Calculated properties

- HCOOH adsorbate on the Mo(110) slab with a pre-existing adlayer of 2.3 Cp rings/nm², slab area 1.75 × 10⁻¹⁴ cm² per cell: RPBE//rev-vdW-DF2 (remark: the same calculation in rev-vdW-DF2 missed its lab check on clean surfaces; the clean surface's cell may differ in width) change in adsorption energy from the clean surface (positive if weaker) 0.34 eV
- Ru(tmm)(CO)3 adsorbed on Ru(0001) precovered with 5.0 O per nm², 1.59 nm² cell, tmm: trimethylenemethane: RPBE//rev-vdW-DF2 (remark: the same calculation in rev-vdW-DF2 missed its lab check on clean surfaces; an adsorbed state may be short-lived) change in adsorption energy from the clean surface (positive if weaker) 1.02 eV